Q: What does ωB97M-V//ωB97X-D3(BJ) give for the metathesis reaction SiHCl₃ + SiH₂I₂ → SiCl₃I + SiH₃I in the gas phase (remark: not checked against measurements)?
A: The reaction enthalpy at 298 K is 7.6 kJ/mol, the Gibbs energy of reaction at 100 °C and 1 bar is 9.8 kJ/mol, the Gibbs energy of reaction at 200 °C and 1 bar is 10.3 kJ/mol, the Gibbs energy of reaction at 300 °C and 1 bar is 10.8 kJ/mol and the Gibbs energy of reaction at 400 °C and 1 bar is 11.3 kJ/mol.

Task: estimate the ωB97M-V//PBE0-D3(BJ) result for the gas-phase reaction SrCp2 + H2O → SrCp(OH) + CpH (remark: not checked against measurements).
Answer: reaction enthalpy at 298 K 65.8 kJ/mol, Gibbs energy of reaction at 298 K and 1 bar 61 kJ/mol, Gibbs energy of reaction at 500 K and 1 bar 57 kJ/mol and Gibbs energy of reaction at 700 K and 1 bar 53 kJ/mol

Task: estimate the r2SCAN-D4//PBE0-D3(BJ) result for the gas-phase reaction HfCp2Cl2 + H2O → HfCp2Cl(OH) + HCl (remark: not checked against measurements).
Answer: reaction enthalpy at 298 K 40.9 kJ/mol

Q: What does CCSD(T)//PBE0-D3(BJ) give for the gas-phase reaction Mg(NHtBu)2 → Mg(NH2)(NHtBu) + Me2C=CH2 (remark: not checked against measurements)?
A: The reaction enthalpy at 298 K is 63.3 kJ/mol.